First-principles data

Calculations on the reaction PH3(g) → PH2* + H* (dissociative adsorption) at the two atoms of one dimer (bare Si and bare Si) on clean Si(001)-2×1, with one C atom in the nearest like top site that isn't bonded to the site (2.36 nm² cell) with transition-state theory on RPBE//r2SCAN+rVV10 (remark: r2SCAN+rVV10 missed its lab check on barriers) yield a log10 k (s⁻¹) for barrier crossing from the adsorbed state, 1000 °C of 10.3.